{"compound": "Ge3C", "space_group": "P3m1, #156", "method": "PET-OMAD-S (machine-learned potential)", "formation energy [eV/atom]": 0.50}
{"compound": "In2Ga2BAlAs6", "space_group": "Cm, #8", "method": "PBEsol", "formation energy [eV/atom]": -0.14}